Calculations on the (110) surface of CoCuAl2 (Fm-3m) (8.2 Å film) with DFT-HSE06 (remark: doubtful: it includes the strain energy of another functional's geometry) yield a surface energy per unit area of 1.5 J m⁻².